DFT results

1. AlAs, defect pair of the As vacancy and the Al vacancy: HSE06 hybrid DFT metastable transition level above valence band (0/-1) 1.34 eV, metastable transition level below conduction band (0/-1) 0.75 eV, metastable transition level above valence band (-1/-2) 1.05 eV, metastable transition level below conduction band (-1/-2) 1.04 eV
2. Zr₂₁S₈ (001) [#87], outermost layer Zr₂₁S₈, subsurface Zr₂₁S₈: r2SCAN meta-GGA work function 3.13 eV